With LAK on r²SCAN geometries, we obtain for an O atom (bonded to 1 Ga and 2 Zn; 3.33 Å from the defect) at an O vacancy (charge +2; the missing O was bonded to 2 Ga and 1 Zn; nearest metals Zn at 2.8 Å, Ga at 2.9 Å, Ga at 3.0 Å, Zn at 3.0 Å and Ga at 3.3 Å) in amorphous gallium zinc oxide with an atomic Ga:Zn ratio of 1:2 (remark: such values missed their lab check; a learned potential made the glass; includes a lasting rearrangement of the glass) a quadrupole coupling C_Q of ¹⁷O of 3.24 MHz. With HSE06 on r²SCAN geometries, we obtain for an O atom (bonded to 1 In and 3 Ga at 1.85 to 2.24 Å) in amorphous In-Ga-Zn-O (In:Ga:Zn = 1:4:1) (no defects, quench #8) (remark: such values missed their lab check; a learned potential made the glass) a quadrupole coupling C_Q of ¹⁷O of 1.96 MHz. With HSE06 on r²SCAN geometries, we obtain for an O atom (bonded to 2 In, 1 Ga and 1 Zn at 2.12 to 2.22 Å) in amorphous In-Ga-Zn-O (In:Ga:Zn = 1:2:1) (no defects, quench #6) (remark: such values missed their lab check; a learned potential made the glass) a quadrupole coupling C_Q of ¹⁷O of 4.60 MHz. With HSE06 on r²SCAN geometries, we obtain for an O atom (bonded to 1 In and 3 Zn; 3.84 Å from the defect) (the higher in coupling of 2 such) at an O vacancy (charge +2; the missing O was bonded to 4 Zn; nearest metals Zn at 2.2 Å, Zn at 2.4 Å, Zn at 2.5 Å, Zn at 2.8 Å and Zn at 3.5 Å) in amorphous indium zinc oxide with an atomic In:Zn ratio of 1:3 (remark: such values missed their lab check; a learned potential made the glass; the sign means little, as η is near 1) a quadrupole coupling C_Q of ¹⁷O of -2.48 MHz.